First-principles data

| Compound | Space group | Case | Theory | Remark | Result |
|---|---|---|---|---|---|
| Bi2OS2 | Ibam | Sb substituting for Bi, 1 in 12 | HSE06 | doubtful: the cells may differ in a second way, such as a distortion that only some of them made, so their differences needn't come from the stated change | substitution energy -0.01 eV |
| La3Pd2Sn4 | C2/m | (010) surface, 9.4 Å film | vdW-DF-cx | - | work function 3.34 eV |
| TlCl2Br | Cm | 2D form, 2-layer | LDA | doubtful | ionization energy 7.42 eV |
| θ-MnN | - | Co incorporated on the Mn sublattice (CoMn), sublattice concentration 1/16 | PBEsol | - | density of states within about 0.4 eV of the Fermi level 0.546 states/eV per atom; spin polarisation near the Fermi level 3.02 %; net spin moment of the cell 2.348 μB; largest spin moment on one atom 2.734 μB |
| KFeFCl2 | P4/mmm | O incorporated on the F sublattice (OF), sublattice concentration 1/6 | r2SCAN | - | lattice constant a 5.057 Å; lattice constant c 3.891 Å; mean distance from the doped site to its 2 nearest neighbours 1.782 Å; change in volume per atom -0.908 % |
| Mg19Sn2In3 | P1 | intermediate defect pair | MACE-MPA-0 (machine-learned potential) | - | interaction energy of the pair (negative for attraction) -0.071 eV |
| MgMnRhPt | F-43m | - | r2SCAN | - | net magnetic moment 1.14 μB/atom |
| InAl5 | P4/mmm | (110) face, film 8.3 angstroms in thickness | PBEsol | doubtful | density of states within about 0.2 eV of the Fermi level 0.409 states/eV per atom |